First-principles data

Compound  Symmetry  Functional  Electronic DOS in a window of about ±0.4 eV centered on the Fermi energy [states/eV per atom]
S10TaZr4  C2/m  DFT-LDA  0.287